Calculated properties

| Formula | Space group | Case | Functional | Remark | Result |
|---|---|---|---|---|---|
| Hf$_3$Se | Cmcm | - | DFT-r2SCAN | - | lattice constant a 3.545 Å; lattice constant b 10.25 Å; lattice constant c 8.811 Å |
| Y2C | P-3m1 | (11-20) surface, 5.3 Å film | DFT-HSE06 | doubtful: it includes the strain energy of another functional's geometry | surface energy 1.32 J/m² |
| AlV$_2$N | P6$_3$/mmc | (11$\bar{2}$0)-oriented surface, 4.3 Å thin film | DFT-PBEsol | - | work function 3.94 eV |
| GaInN$_2$ | Cm | As substitutional on N (site 8 of 8), 1 out of 16 | DFT-PBEsol | - | substitution energy 1.88 eV |
| Zr2TaC2N | P3m1 | (11-20) surface, 4.8 Å film | DFT-HSE06 | - | work function 3.43 eV |
| Ga2Al2P3As | P3m1 | - | OFR2 | - | calculated widest gap near the Fermi level 1.514 eV; calculated gap between filled and empty levels 1.514 eV |
| VRh4Pt4 | I4/mmm | - | DFT-r2SCAN | - | formation energy -0.31 eV per atom |
| Ni$_3$PdTiZrHfAs$_4$ | P1 | neutral missing Ni atom (4-fold site), calculated in a cell of 33 atoms | DFT-r2SCAN | - | mean outward shift of the defect site's first shell of neighbours -0.021 Å; largest shift of a host atom 0.048 Å |